Computed values

Q: What does HSE06 give for the point defect Geᵢ⁰ in AcMoGeO₆ (#149) (27 atoms/cell) (remark: doubtful)?
A: The total magnetic moment per cell is 3 μB and the maximum site-projected spin moment is 1.650 μB.

Q: What does r2SCAN+SOC give for the point defect V_La⁰ (next to 4 La and 12 Rh) in SrLa₃Rh₈ (#160) (relative to the pure elements, supercell of 36 atoms) (remark: doubtful: it includes the strain energy of another functional's geometry)?
A: The defect formation enthalpy ΔHf is 2.76 eV.

Task: estimate the PBEsol result for the point defect Oᵢ⁰ in Ba₂WAlO₆ (#139) (30 atoms/cell) (remark: doubtful: this method may have relaxed the cell to another structure than the given one).
Answer: density of states N(E) averaged over approximately EF ± 0.4 eV 0.284 states/eV per atom

Q: What does PBEsol give for Nb₅Mn₄Ru (#123)?
A: The density of states N(E) averaged over approximately EF ± 0.4 eV is 0.718 states/eV per atom.